We ran PBEsol on HSE06 geometries on the (Pt(Si)–As(Si)) defect complex in diamond cubic silicon (Fd-3m) (charge -1, spin 1, about C3v symmetry, nucleus: Pt with 3 Si at 2.31 Å and 1 As at 2.42 Å, part of the defect and with the most spin) (remark: transition-metal guests' couplings missed their lab check; the ground state is unsure; sensitive to the k-mesh; much of the isotropic part may be the PAW potential's error; the orbital term is left out, and may be large) and found that its isotropic ¹⁹⁵Pt hyperfine coupling a is -71.7 MHz.